DFT results

We ran LDA on a neutral Cl monovacancy (1-fold site) in TlZnCl₃ in C2/m, No. 12 (30-atom cell) and found that its cell spin magnetic moment is 1 Bohr magnetons and its largest local magnetic moment (spin contribution) is 0.432 Bohr magnetons.
We ran PBEsol on a neutral Ge-on-Te antisite defect in Sc₁₀Ge₃Te₃ in P-62m, No. 189 (32-atom cell, from the pure elements) and found that its energy of formation is 0.06 eV.
When Pd substituting for Ni (next to 4 Co, 2 Fe, 2 Mn and 4 Ni) in MnFeCo2Ni4 in P-4m2 (1 in 16) is calculated with PBEsol, the ΔE_sub is 0.28 eV.
We ran HSE06 on As substituting for S (site 4 of 4) in CdZn5S4Te2 in P3m1 (1 in 16) (remark: doubtful: the run may have ended in a false, metastable or unconverged electronic or spin state) and found that its calculated widest band gap in the vicinity of the Fermi level is 1.165 eV and its calculated HOMO-LUMO gap is 0.000 eV.
We ran r2SCAN on Bi at the Ag position in wurtzite-stannite Ag₂HgSnSe₄ (1 in 8) and found that its lattice parameter a is 8.448 Å, its b is 7.455 Å, its c is 7.255 Å, its average distance from the dopant site to its 4 nearest neighbors is 2.838 Å and its relative change in mean atomic volume is 1.274 %.
We ran PBEsol on the (11-20) facet of SrMgPdAg in R3m, No. 160 (9.2 Å film) (remark: doubtful) and found that its electronic DOS in a window of about ±0.2 eV centered on the Fermi energy is 0.464 states/eV per atom.
When a neutral Se-on-S antisite defect in MoVS₂Se₂ in P-6m2, No. 187 (24-atom cell) is calculated with r2SCAN+rVV10, the maximum atomic displacement in the host lattice is 0.039 Å.
We ran LDA on W at the Nb position in CrTa₂NbC₄ in R3m, No. 160 (1 in 4) (remark: doubtful: it includes the strain energy of another functional's geometry) and found that its ΔE_sub is 1.44 eV.
When Sn at the Al position in Sc₉ZrAl₂ in P4/mmm, No. 123 (1 in 4) is calculated with PBEsol, the ΔE_sub is -0.93 eV.
We ran PBEsol on a (010) slab of Ti₂GaGe₃ (about 11 Å thick (on the ordered crystal's own axes), with Hf for the outermost Ti) and found that its electronic DOS in a window of about ±0.2 eV centered on the Fermi energy is 0.592 states/eV per atom.
When a free-standing 2D crystal of Mn₂Ga₂Se₅ in P-3m1, No. 164 (2 layers) is calculated with r2SCAN+rVV10 (remark: not the ground state; doubtful), the spin polarisation of the electronic states near the Fermi level is 68.16 %.
We ran WC on the (001) facet of VNiGe in Pnma, No. 62 (14.0 Å film) and found that its electronic DOS in a window of about ±0.2 eV centered on the Fermi energy is 0.863 states/eV per atom.
When Sb at the S position (site 1 of 3) in orpiment (arsenious sulfide) (1 in 24) is calculated with r2SCAN+D3(BJ), the ΔE_sub is 1.42 eV.
When the (11-20) facet of B₂PSb in R3m, No. 160 (8.6 Å film) is calculated with HSE06 (remark: doubtful: it includes the strain energy of another functional's geometry), the surface energy σ is 1.17 J/m2.
When TiCo₂Ni₃Al₄ in P4mm, No. 99 is calculated with TPSS, the heat of formation is -0.58 eV/atom.
When N substituting for O in Ba2TiPbO6 in Fm-3m (1 in 18) is calculated with optPBE-vdW, the cell spin magnetic moment is 1.003 Bohr magnetons and the largest local magnetic moment (spin contribution) is 0.541 Bohr magnetons.
When the (110) facet of Pt₃Zn₂ in P4/mmm, No. 123 (6.0 Å film) is calculated with HSE06, the electron work function is 5.00 eV.
Measurements on undoped CdP2 (phase not stated) find a band gap of 2.02 eV. When Cu at the P position (site 1 of 2) in cadmium diphosphide in Pna2₁, No. 33 (1 in 16) is calculated with evGW0@r2SCAN, the calculated widest band gap in the vicinity of the Fermi level is 1.535 eV and the calculated HOMO-LUMO gap is 1.535 eV.
When a neutral Al monovacancy in Hf₂PtAl₂ in P4/mbm, No. 127 (40-atom cell, from the pure elements) is calculated with r2SCAN, the energy of formation is 2.66 eV.
We ran HSE06 on Zr₄Zn₃Al in P4/mmm, No. 123 and found that its electronic DOS in a window of about ±0.4 eV centered on the Fermi energy is 0.536 states/eV per atom.
We ran PBEsol on the (001) facet of NaMoF₆ in Fm-3m, No. 225 (12.5 Å film) and found that its surface energy σ is 0.08 J/m2.
We ran MS0 on a neutral In vacancy (site 1 of 2) in KScIn2Br6 in R3 (30-atom cell, from the pure elements) (remark: doubtful: it includes the strain energy of another functional's geometry) and found that its energy of formation is 1.08 eV.
We ran HSE06 on the (10-10) surface of FeCoSi in P-62m (20.3 Å film) (remark: doubtful) and found that its electron work function is 4.27 eV.
When the (010) facet of Pt₃Sb₂ in Ibam, No. 72 (11.0 Å film) is calculated with r2SCAN, the electron work function is 4.77 eV.
When Cd at the Ga position (4-fold site) in Ba₆Ga₅N in R-3c, No. 167 (1 in 10) is calculated with PBEsol, the electronic DOS in a window of about ±0.4 eV centered on the Fermi energy is 0.503 states/eV per atom.
When the (110) surface of Hf2RhZn in P4/mmm (4.6 Å film) is calculated with HSE06 (remark: doubtful), the electronic DOS in a window of about ±0.2 eV centered on the Fermi energy is 1.009 states/eV per atom.
We ran PET-MAD-S 1.6 (machine-learned potential) on CaAl2Se4 in I422 (remark: without LO-TO splitting) and found that its ω_max(Γ) is 435 cm^-1.
We ran vdW-DF2 on the neutral C interstitial in SrW₄O₁₂ in Im-3m, No. 229 (34-atom cell) (remark: doubtful: the cell's symmetry or starting geometry may have kept it from a lower structure) and found that its electronic DOS in a window of about ±0.4 eV centered on the Fermi energy is 0.357 states/eV per atom.
We ran MACE-MPA-0 (machine-learned potential) on the (100) facet of In₂AlNAs₂ in I-4m2, No. 119 (5.9 Å film) and found that its surface energy σ is 0.57 J/m2.
When the (100) facet of FrK₂NbO₄ in I-42m, No. 121 (6.5 Å film) is calculated with r2SCAN, the E_vac − E_CBM is 1.67 eV.
We ran revTPSS on a neutral Sn-on-S antisite defect (next to 5 Pb) in Pb₃SnS₄ in Amm2, No. 38 (24-atom cell) and found that its cell spin magnetic moment is 1.912 Bohr magnetons and its largest local magnetic moment (spin contribution) is 0.522 Bohr magnetons.
We ran HSE06 on a free-standing 2D crystal of Ta₂WMoO₁₁ in R3m, No. 160 (2 layers) and found that its CBM effective mass is 0.59 m_0.